Q: What does HSE06 hybrid DFT give for TiRhZn [P4mm, tetragonal]?
A: The theoretical energy band gap is 0.0 eV.

Q: What does HSE06 hybrid DFT give for HgGaCl [P3m1, trigonal]?
A: The theoretical min. direct gap is 2.156 eV.

Task: estimate the DFT (PBEsol) result for MgCdSSe [P3m1] (-0.5% biaxial strain in the (0001) plane).
Answer: volume per atom 25 Å3/atom

Q: What does r2SCAN meta-GGA give for MgPtCu4 [F-43m]?
A: The electrical resistivity at 300 K is 10 μΩ cm.

Q: What does GW (G₀W₀@HSE06) give for TeICl [P1, triclinic]?
A: The theoretical min. direct gap is 1.932 eV.

Task: estimate the HISS result for Pd2AgZn [Fm-3m, cubic] (at 4 GPa).
Answer: theoretical energy band gap 0.0 eV

Task: estimate the BLYP result for CoPd7 [Fm-3m, cubic] (remark: doubtful).
Answer: mean density of states in a window of roughly ±0.2 eV centred on EF 1.679 states/eV per atom

Task: estimate the PET-OMAD-S (machine-learned potential) result for ordered ZnS0.6Te0.4 [R3m, rhombohedral].
Answer: shear modulus (VRH average) 27.01 GPa, E_VRH 70.65 GPa, elastic stiffness constant C11 101.9 GPa, elastic stiffness constant C12 42.24 GPa, elastic stiffness constant C13 36.49 GPa and elastic stiffness constant C33 117.3 GPa